Calculated properties

yttrium monosilicide [Cmcm], site-exchange disorder, long-range order parameter 0.75, where 1 is ordered and 0 random; DFT-PBEsol (remark: the lattice partly rebuilt itself on relaxing; a cell changed shape, which a film might not allow); minimum interatomic distance r_min for Si-Si pairs 2.26 Å; d_min(Si–Y) 2.57 Å; minimum interatomic distance r_min for Y-Y pairs 2.81 Å